DFT results

compound; space group; case; functional; remark; surface energy per unit area [J m-2]
Mg2CuSn; F-43m; (311) surface; r2SCAN+rVV10; perhaps lowered by a distortion; 0.14
Mn4Rh3Pt; P4/mmm; (100) face; r²SCAN; -; 2.02
CaYMnC2; Pnma; (010) surface; r²SCAN; -; 1.23
BaSm2MnHPO2F2; R3m; (01-15) face; r²SCAN; may be polar; 0.74
BiMoO3; R3c; (0001) face; r2SCAN+rVV10; -; 1.10
Pb2TiO4; P4_2/mbc; (110) face; r2SCAN+rVV10; -; 0.53
Co4Pd4Zn; I4/mmm; (301) face; r²SCAN; -; 1.61
BeMn8SiB10O24Te2; P-4; (112) surface; r2SCAN+U; -; 0.85
Ti2NbSn; P4_2/mmc; (111) face; r²SCAN; -; 1.85
MoFeGe; F-43m; (331) surface, no spin; r2SCAN+rVV10; -; 3.04
Co2TiSi; Pnma; (110) face; r²SCAN; -; 1.94
HfNbMn4; P63mc; (10-11) surface; GGA-PBEsol; -; 3.16
ordered AuGa1.5Al0.5; C222_1; (210) face; r²SCAN; -; 0.94
NbMn6AlC2; Fm-3m; (100) face; r²SCAN; -; 1.86
KLaVWO6; R-3; (01-18) surface; r²SCAN; -; 1.32
LiGaO2; Pna2_1; (120) face; r²SCAN; -; 1.45
Ti3Mn3Ge2Si; P-62m; (10-10) face; r²SCAN; -; 2.19
β-Li3VO4; -; (110) face; r²SCAN; -; 0.54
ZrNb3Mn4Si4; Pm; (20-1) face; r²SCAN; -; 2.46
4H-BaMnO3; -; (11-22) face; r2SCAN+U; -; 1.23
Hf9Zn7; Pm-3m; (211) face; r²SCAN; -; 1.99
Ni2RhIn3; Cmmm; (221) surface, no spin; r²SCAN; -; 1.32
Nb2Mn3Si; P6_3/mmc; (0001) face; r²SCAN; -; 2.46
Na2SiH6; P-3m1; (10-12) face; r²SCAN; -; 0.24
C36N2S5; C2; (20-1) surface; r2SCAN+rVV10; may be polar; 0.26
LiCuMnSe2; P3m1; (0001) surface; r²SCAN; may be polar; 0.37
orthorhombic TiNiSi; Pnma; (201) face, no spin; r²SCAN; -; 2.62
LiBa3Sc2GaAs2O5; I-4m2; (100) face; r²SCAN; -; 0.96
Re3Se4Cl; P-1; (001) face; r2SCAN+rVV10; -; 0.19
AsCl5; P4/nmm; (102) surface; r2SCAN+rVV10; perhaps lowered by a distortion; 0.14
MnTh2N4; I4/mmm; (001) face; GGA-PBEsol; -; 1.52
Cu2MgSiTe4; I-42m; (101) face; r²SCAN; -; 0.41